| crystal | symmetry | theory | remark | result |
|---|---|---|---|---|
| lithium cadmium iodide Li<sub>2</sub>CdI<sub>4</sub> | Cmmm, #65 | MACE-MPA-0 (machine-learned potential) | - | G<sub>VRH</sub> 7.87 GPa; E<sub>VRH</sub> 20.28 GPa; highest Gamma-point phonon wavenumber of the calculated cell 251.7 cm⁻¹; Poisson's ratio (Voigt–Reuss–Hill average) 0.288; polycrystalline longitudinal elastic wave velocity v<sub>l</sub> 2.401 km s⁻¹; S-wave velocity of the polycrystalline material 1.309 km s⁻¹ |
| Ga2 Li2 Se1 Te3 | C2, #5 | HSE06 | - | calculated E<sub>g</sub> (direct) 2.632 eV; harmonic mean of the directional hole effective masses 0.389 m_0 |
| RuPt4 | R-3m | PBEsol | - | lowest optical phonon frequency at Γ (imaginary shown as negative) 47.53 cm⁻¹ |
| intermetallic HfZrV<sub>2</sub>Sn<sub>2</sub> | Cmcm, #63 | AM05 | doubtful: it includes the strain energy of another functional's geometry | excess enthalpy over a mechanical mixture of I4/mmm HfVSn and I4/mmm ZrVSn 0.125 meV/atom |